DFT results

Formula; Symmetry; Method; E_form [eV per atom]
Ba2SrPbS4; P2/m, No. 10; PET-MAD-S 1.6 (machine-learned potential); -2.03
CsAu2RhCl6; R-3, No. 148; MACE-MPA-0 (machine-learned potential); -0.76